First-principles data

gamma-TiCu (P4/nmm), -1.2% biaxial strain in the (110) plane
functional: PBEsol
ε⊥ (normal to the (110) plane): 0.873 %

YGaN2 (P-4m2), (110) biaxial strain, ε = +0.75%
functional: PBEsol
ε⊥ (normal to the (110) plane): -1.108 %

β-cristobalite silicon(IV) oxide (I-42d), (110) biaxial strain, ε = -4.5%
functional: r2SCAN
remark: doubtful
ε⊥ (normal to the (110) plane): 0.672 %